Computed values

1. gas-phase reaction ScEtCl2 → ScCl2 + Et: a collision-limit estimate on CCSD(T)//PBE0-D3(BJ) (remark: not checked against measurements) maximum possible log10 k∞ at 200 °C, k∞ in s⁻¹ -12.9, maximum possible log10 k∞ at 300 °C, k∞ in s⁻¹ -7.3, maximum possible log10 k∞ at 400 °C, k∞ in s⁻¹ -3.4
2. gas-phase reaction TaCl5(PMe3) → TaCl5 + PMe3: a collision-limit estimate on PBE0-D3(BJ) (remark: not checked against measurements) maximum possible log10 k∞ at 200 °C, k∞ in s⁻¹ 2.7, maximum possible log10 k∞ at 300 °C, k∞ in s⁻¹ 5.4, maximum possible log10 k∞ at 400 °C, k∞ in s⁻¹ 7.2
3. gas-phase reaction GaH2Me → GaHMe + H: a collision-limit estimate on PBE0-D3(BJ) (remark: not checked against measurements) maximum possible log10 k∞ at 200 °C, k∞ in s⁻¹ -18.5, maximum possible log10 k∞ at 300 °C, k∞ in s⁻¹ -12.2, maximum possible log10 k∞ at 400 °C, k∞ in s⁻¹ -7.8
4. gas-phase reaction VI3 → VI2 + I: a collision-limit estimate on ωB97M(2)//PBE0-D3(BJ) (remark: not checked against measurements) maximum possible log10 k∞ at 200 °C, k∞ in s⁻¹ -7.4, maximum possible log10 k∞ at 300 °C, k∞ in s⁻¹ -3.3, maximum possible log10 k∞ at 400 °C, k∞ in s⁻¹ -0.5
5. gas-phase reaction Ge(SiCl3)Cl3 → GeCl3 + SiCl3: a collision-limit estimate on CCSD(T)//PBE0-D3(BJ) (remark: not checked against measurements) maximum possible log10 k∞ at 200 °C, k∞ in s⁻¹ -12.6, maximum possible log10 k∞ at 300 °C, k∞ in s⁻¹ -6.9, maximum possible log10 k∞ at 400 °C, k∞ in s⁻¹ -2.9
6. gas-phase reaction Mo(CO)5(SMe2) → Mo(CO)5 + Me2S: a collision-limit estimate on ωB97M-V//PBE0-D3(BJ) (remark: not checked against measurements) maximum possible log10 k∞ at 200 °C, k∞ in s⁻¹ 4.1, maximum possible log10 k∞ at 300 °C, k∞ in s⁻¹ 6.6, maximum possible log10 k∞ at 400 °C, k∞ in s⁻¹ 8.4
7. the gas-phase reaction InMe2(NMe2) → InMe2 + NMe2: a collision-limit estimate on ωB97M-V//PBE0-D3(BJ) (remark: not checked against measurements) maximum possible log10 k∞ at 200 °C, k∞ in s⁻¹ -9.4, maximum possible log10 k∞ at 300 °C, k∞ in s⁻¹ -4.3, maximum possible log10 k∞ at 400 °C, k∞ in s⁻¹ -0.7
8. gas-phase reaction AlMe2(SiCl3) → AlMe2 + SiCl3: a collision-limit estimate on ωB97M-V//PBE0-D3(BJ) (remark: not checked against measurements) maximum possible log10 k∞ at 200 °C, k∞ in s⁻¹ -17.1, maximum possible log10 k∞ at 300 °C, k∞ in s⁻¹ -10.9, maximum possible log10 k∞ at 400 °C, k∞ in s⁻¹ -6.6
9. gas-phase reaction InCl2(StBu) → InCl2 + StBu: a collision-limit estimate on PBE0-D3(BJ) (remark: not checked against measurements) maximum possible log10 k∞ at 200 °C, k∞ in s⁻¹ -10.9, maximum possible log10 k∞ at 300 °C, k∞ in s⁻¹ -5.5, maximum possible log10 k∞ at 400 °C, k∞ in s⁻¹ -1.8
10. gas-phase reaction InBr3(PH3) → InBr3 + PH3: a collision-limit estimate on ωB97M(2)//PBE0-D3(BJ) (remark: not checked against measurements) maximum possible log10 k∞ at 200 °C, k∞ in s⁻¹ 10.0, maximum possible log10 k∞ at 300 °C, k∞ in s⁻¹ 11.2, maximum possible log10 k∞ at 400 °C, k∞ in s⁻¹ 12.1
11. the gas-phase reaction Mo(EtCp)(CO)2(NO) → Mo(EtCp)(CO)2 + NO: a collision-limit estimate on PBE0-D3(BJ) (remark: not checked against measurements; a ground state's spin is unsure) maximum possible log10 k∞ at 200 °C, k∞ in s⁻¹ -18.1, maximum possible log10 k∞ at 300 °C, k∞ in s⁻¹ -11.6, maximum possible log10 k∞ at 400 °C, k∞ in s⁻¹ -7.1
12. gas-phase reaction Ru(CO)4(SMe2) → Ru(CO)4 + Me2S: a collision-limit estimate on ωB97M(2)//PBE0-D3(BJ) (remark: not checked against measurements) maximum possible log10 k∞ at 200 °C, k∞ in s⁻¹ 5.8, maximum possible log10 k∞ at 300 °C, k∞ in s⁻¹ 8.1, maximum possible log10 k∞ at 400 °C, k∞ in s⁻¹ 9.7
13. gas-phase reaction IrCp(C2Me2)(CO) → IrCp(C2Me2) + CO, C2Me2: 2-butyne: a collision-limit estimate on PBE0-D3(BJ) (remark: not checked against measurements) maximum possible log10 k∞ at 200 °C, k∞ in s⁻¹ 4.6, maximum possible log10 k∞ at 300 °C, k∞ in s⁻¹ 6.9, maximum possible log10 k∞ at 400 °C, k∞ in s⁻¹ 8.5
14. the gas-phase reaction AsMe2(CF3) → AsMe2 + CF3: a collision-limit estimate on CCSD(T)//PBE0-D3(BJ) (remark: not checked against measurements) maximum possible log10 k∞ at 200 °C, k∞ in s⁻¹ -12.0, maximum possible log10 k∞ at 300 °C, k∞ in s⁻¹ -6.6, maximum possible log10 k∞ at 400 °C, k∞ in s⁻¹ -2.8
15. gas-phase reaction ReO3F → ReO3 + F: a collision-limit estimate on ωB97M(2)//PBE0-D3(BJ) (remark: not checked against measurements) maximum possible log10 k∞ at 200 °C, k∞ in s⁻¹ -39.9, maximum possible log10 k∞ at 300 °C, k∞ in s⁻¹ -29.8, maximum possible log10 k∞ at 400 °C, k∞ in s⁻¹ -22.8
16. gas-phase reaction Zr(iPr)4 → Zr(iPr)3 + iPr: a collision-limit estimate on ωB97M-V//PBE0-D3(BJ) (remark: not checked against measurements) maximum possible log10 k∞ at 200 °C, k∞ in s⁻¹ -10.6, maximum possible log10 k∞ at 300 °C, k∞ in s⁻¹ -5.3, maximum possible log10 k∞ at 400 °C, k∞ in s⁻¹ -1.6